First-principles data

DFT-r2SCAN predicts that F at a vacancy trap site in zirconium (Zr) (P6₃/mmc, #194) (F coordinated by 5 Zr, vacancy formation energy included, F referenced to gas-phase F₂) (remark: not checked against measurements) has a dissolution energy neglecting zero-point vibrations of -2.50 eV and an E_sol (with ZPE) of -2.48 eV. PBEsol on r²SCAN geometries gives V on Ti's site in Ti2N (P42/mnm) (remark: not checked against measurements) a heat of solution of vanadium (references: bulk V and bulk Ti) of 0.64 eV. DFT-r2SCAN predicts that a Ga interstitial defect (Gaᵢ) in titanium tantalum nitride (TiTaN₂) (I4₁/amd, #141) (chemically ordered alloy) (remark: not checked against measurements; it pushes an atom of N off its site) has a solution energy of Ga relative to bulk Ga of 9.03 eV. DFT-r2SCAN predicts that Al_i in amorphous GeS₂ (charge state +1, EF at midgap, averaged over the lowest-energy site of each cell) (remark: not checked against measurements; a learned potential made the glass; the guest binds to a flaw of the glass in some cells) has a solution energy relative to bulk Al of -2.35 eV and an insertion energy relative to an isolated Al atom of -5.93 eV. PBEsol on r²SCAN geometries predicts that vanadium on the Rh site in rhodium monosilicide (RhSi) (Pnma, #62) (remark: not checked against measurements) has a heat of solution of vanadium (references: bulk V and bulk Rh) of 1.58 eV. RPBE on r²SCAN geometries gives Os on the Ta site (Os_Ta) in ditantalum carbide (Ta₂C) (P3̄m1, #164) (remark: not checked against measurements) a heat of solution of osmium (references: bulk Os and bulk Ta) of 1.78 eV. RPBE on r²SCAN geometries predicts that Al on the Hf site (Al_Hf) in hafnium monocarbide (HfC) (Fm3̄m, #225) (element-rich limits at μi = μi(pure element) or where a vacancy formation energy reaches zero, other compounds neglected) (remark: not checked against measurements) has a heat of solution of bulk aluminum at the Hf-rich limit of 3.03 eV and a heat of solution of bulk aluminum at the C-rich limit of 1.91 eV. optB86b-vdW on r²SCAN geometries gives Ca on the Ti site (Ca_Ti) in titanium diboride (TiB₂) (P6/mmm, #191) (element-rich limits at μi = μi(pure element) or where a vacancy formation energy reaches zero, other compounds neglected) (remark: not checked against measurements; may not be converged with the cell's size) a heat of solution of bulk calcium at the Ti-rich limit of 3.81 eV and a heat of solution of bulk calcium at the B-rich limit of 0.52 eV. RPBE on r²SCAN geometries gives Bi_i in amorphous Ti₄₇N₃₃O₂₀ (relaxed from the largest voids, site-averaged) (remark: not checked against measurements; a learned potential made the glass) a solution energy relative to bulk Bi of 2.28 eV. DFT-r2SCAN gives Ga on the Zr site (Ga_Zr) in zirconium boride (ZrB₂) (P6/mmm, #191) (remark: not checked against measurements; may not be converged with the cell's size) a heat of solution of gallium (references: bulk Ga and bulk Zr) of 5.29 eV. DFT-r2SCAN gives a substitutional Ni atom (Ni_Ag) in elemental silver (Ag) (Fm3̄m, #225) (remark: not checked against measurements) a solution energy of Ni relative to bulk Ni of 0.90 eV. DD-PBE0 on r²SCAN geometries predicts that amorphous SiOₓ (x = 1.75) containing one interstitial Ir atom (charge state 0, averaged over the lowest-energy site in each cell) (remark: not checked against measurements; the glass is a bond-switching model) has an insertion energy relative to an isolated Ir atom of -3.15 eV. RPBE on r²SCAN geometries predicts that Be on the Ir site (Be_Ir) in iridium monosilicide (IrSi) (Pnma, #62) (remark: not checked against measurements) has a heat of solution of beryllium (references: bulk Be and bulk Ir) of 0.93 eV. RPBE on rescaled r²SCAN geometries gives P trapped at a vacancy of N in Ta2N (P-31m) (the lowest of the inequivalent N sites, P next to 6 Ta, including the vacancy's formation, P taken from P2 gas, removed N referred to the pure element) (remark: not checked against measurements) a dissolution energy neglecting zero-point vibrations of 2.07 eV and a solution energy including r2SCAN zero-point energy of 2.14 eV. RPBE on r²SCAN geometries gives In on the Si site (In_Si) in zirconium disilicide (ZrSi₂) (Cmcm, #63) (energetically preferred site among the inequivalent ones) (remark: not checked against measurements) a heat of solution of indium (references: bulk In and bulk Si) of 0.83 eV. r²SCAN on r²SCAN+rVV10 geometries predicts that one NO molecule in As₂Se₃ in the amorphous state (site of lowest insertion energy in one supercell, nearest atom of the unperturbed glass 2.9 Å from its center, tightest contact N–Se 2.86 Å) (remark: not checked against measurements; a learned potential made the glass; the search can miss sites where the gas takes an electron or reacts) has a solution energy (relative to the free gas, negative if bound) of -0.10 eV.